* Cu2In2Te3S (space group C2), neutral indium monovacancy (V(In)), at the In-rich extreme: r²SCAN+rVV10 unrelaxed formation energy 2.79 eV
* Fe5Si2B (1 0 1) (space group I4/mcm), Fe termination above Si: DFT-r2SCAN moment within spheres of topmost atoms (Fe) 2.83 μB
* LaZnSbO (1 0 0) (space group P4/nmm), LaZnSbO termination above LaZnSbO: DFT-r2SCAN surface energy 0.74 J/m2
* ZnSn0.375Ge0.625As2 (space group I-42d), random alloy: DFT-HSE06 calculated band gap 0.93 eV
* MoPt2Si3 (space group Pmc21), (010) surface, ending in Pt over Si: DFT-r2SCAN surface energy 2.02 J/m2
* SnTe0.5Sb0.5 (space group Fm-3m), random solid solution: r²SCAN+rVV10 mean nearest neighbour distances (Sn–Te) 3.13 Å, mean nearest neighbour distances (Sn–Sb) 3.06 Å
* Ge3F8 (space group P21/c): r²SCAN+rVV10 with HSE06 band edges p type limit above valence band 1.56 eV
* NaP (sodium monophosphide) (space group P212121), sodium monovacancy (V(Na)), Wyckoff position 4a (0.16, 0.33, 0.78): DFT-HSE06 transition level above valence band (0/-1) 0.06 eV, transition level below conduction band (0/-1) 1.49 eV
* Co3Ru (space group P-6m2), (0001) surface, ending in Co over Co and Co and, on the other side, ending in Ru over Co: DFT-r2SCAN mean surface energy 2.23 J/m², mean tensile surface stress averaged over directions 3.7 N/m
* BaLaAgSe2S (space group Cmcm), (130) surface, ending in Ag over BaS, from the bulk band edges: r²SCAN+rVV10 ionization potential 4.59 eV
* BaSc2Si3O10 (space group P21/m), aluminum dopant on a silicon site (Al(Si)), Wyck. 2e, frac. coords [0.43, 0.25, 0.01]: r²SCAN with HSE06 band edges (remark: further charges may be stable) zero phonon line (electron capture at charge 0) 5.54 eV, relaxation energy (electron capture at charge 0) 1.30 eV, mean phonon energy (electron capture at charge 0) 68 meV, lower bound on the Huang Rhys factor (electron capture at charge 0) 19.0, classical barrier to nonradiative capture (electron capture at charge 0) 3.46 eV, emission peak if radiative (electron capture at charge 0) 4.24 eV
* witherite (barium carbonate) (space group Pnma), neutral oxygen monovacancy (V(O)), Wyckoff 8d, x = 0.08, y = 0.04, z = 0.82, oxygen-rich growth: DFT-r2SCAN formation energy 4.87 eV
* 4H-silicon carbide (space group P63mc), nitrogen–phosphorus defect pair (N(i)–P(C)): DFT-HSE06 metastable transition level above valence band (+2/+1) 1.07 eV, metastable transition level below conduction band (+2/+1) 2.07 eV, metastable transition level above valence band (+1/0) 0.75 eV, metastable transition level below conduction band (+1/0) 2.39 eV
* BaZn2(AsO4)2 (space group P21/c), chromium dopant on a zinc site (Cr(Zn)): DFT-HSE06 (remark: further charges may be stable) transition level above valence band (+2/+1) 1.57 eV, transition level below conduction band (+2/+1) 3.62 eV, transition level above valence band (+1/0) 3.30 eV, transition level below conduction band (+1/0) 1.89 eV, transition level above valence band (0/-2) 4.89 eV, transition level below conduction band (0/-2) 0.31 eV
* InGaAlSb3 (space group Imm2), (001) surface, ending in Sb over Ga, Sb and Al, from the bulk band edges: DFT-HSE06 electron affinity 4.47 eV
* BaAg2SnSe2S2 (1 0 0) (space group C2), Ag termination above SeS: r²SCAN+rVV10 tensile surface stress averaged over directions 0.8 N/m
* CaPdPt2O6 (space group Cmmm), (021) surface, ending in 2 O over O: DFT-r2SCAN outer atoms move out from slab middle (O) -0.07 Å
* Sc4Bi3Te (2 0 1) (space group Cmmm), Sc4Bi3Te termination above Sc4Bi3Te: r²SCAN+rVV10 outer atoms move out from slab middle (Sc) -0.22 Å, outer atoms move out from slab middle (Bi) 0.23 Å, outer atoms move out from slab middle (Te) 0.10 Å
* Y4GeO8 (space group Pnma), yttrium monovacancy (V(Y)), 4c site at fractional coordinates (0.22, 0.25, 0.03), growth optimized for forming this defect: r²SCAN with HSE06 band edges formation energy with Fermi level at valence band top (charge +1) 5.28 eV, formation energy with Fermi level at valence band top (charge 0) 5.88 eV, formation energy with Fermi level at valence band top (charge -2) 8.15 eV, formation energy with Fermi level at valence band top (charge -3) 9.97 eV
* Cu2NiF5 (space group Cmcm), (100) surface, ending in Cu2NiF5 over Cu2NiF5: DFT-r2SCAN work function 4.76 eV
* Pt0.75Pd0.25Te2 (space group P-3m1), random alloy: r²SCAN+rVV10 formation energy -0.41 eV/atom
* IrSbP (0 0 1) (space group P21/c), Sb termination above P: DFT-r2SCAN tensile surface stress averaged over directions 0.1 N/m
* ordered Cd0.25Zn0.75Se (1 0 0) (space group Amm2), Zn2Se2 termination above CdZnSe2, from the bulk band edges: r²SCAN+rVV10 ionization potential 5.90 eV
* BaBi2 (0 0 1) (space group P21/m), Bi termination above Ba: r²SCAN+rVV10 outer atoms move out from slab middle (Bi) -0.18 Å